DFT results

Cd15ZnSe15S17 (R3) was studied in r2SCAN, where its calculated band gap equals 1.29 eV.

Al4GeO8 (F-43m, no. 216) was studied in r2SCAN, where its average volume per atom equals 9.6 Å³ per atom.

NaW4Si8N16 (P-6m2, no. 187) was studied in r2SCAN, where its magnetization M equals 0.00 μB/atom.

Within r2SCAN, the (001) surface of Dy3Ni3Cu (Cmcm) (no spin) is found to have a γ_surf of 1.36 J/m^2.

Ti2TaAu2N2 (P63/mmc) was studied in r2SCAN, where its average volume per atom equals 13.2 Å³ per atom.

Within r2SCAN, Tl2Hf5N4 (R-3m, no. 166) is found to have an E_form of -1.34 eV atom⁻¹.

Within r2SCAN+rVV10, Cu2ReCl6 (R-3, no. 148) is found to have a magnetization M of 0.00 μB/atom.

Within r2SCAN+U, RbBaBiF6 (Cm, no. 8) is found to have a bulk elastic modulus of 46 GPa.

Within HSE06, BiRu2O6 (P-31m, no. 162) is found to have a calculated smallest direct gap of 0.70 eV.

A neutral V_Ge center in CsCu3Ge4Si3S12 (P-43n, no. 218) was studied in r2SCAN+rVV10, where its change in total cell magnetization due to one vacancy equals 2 Bohr magnetons.

The (100) face of CsTaN2 (I-42d, no. 122) was studied in r2SCAN+rVV10, where its IP equals 3.07 eV.

Within r2SCAN+rVV10, La3Pd3Bi4 (I-43d, no. 220) is found to have an average volume per atom of 26.2 Å³ per atom.

W5Re2C7 (Amm2, no. 38) was studied in PBEsol, where its shear modulus equals 307 GPa and its tensile modulus equals 741 GPa.

Within r2SCAN+rVV10, YBiAsCl3 (P-3) is found to have a shear modulus of 9 GPa and a tensile modulus of 22 GPa.

Ni8GaAl (R-3m, no. 166) was studied in r2SCAN, where its E_form equals -0.26 eV atom⁻¹.

The (001) face of MgIr2PtGe2 (Pnma, no. 62) was studied in r2SCAN, where its γ_surf equals 1.14 J/m^2.